Calculated properties

Na2Zn (space group I4/mcm) by GGA-PBEsol (remark: doubtful) => intrinsic resistivity at 300 K 8.8 μΩ-cm
cubic Laves phase Ir2Y by r²SCAN => intrinsic resistivity at 300 K 74.3 μΩ-cm
C2HfNb (space group P4/mmm), 1:1 superlattice by r²SCAN => intrinsic resistivity at 300 K 23.1 μΩ-cm
α-NiS (space group P63/mmc) by r²SCAN => intrinsic resistivity at 300 K 42.7 μΩ-cm